Crystal & Symmetry & Functional & Mean bond length at the Co site for 12-fold coordination [Å] \\
\hline
orthorhombic Fe-Pd-Co-Ni compound Fe$_6$Pd$_8$CoNi & Cmmm, #65 & GGA-PBEsol & 2.641 \\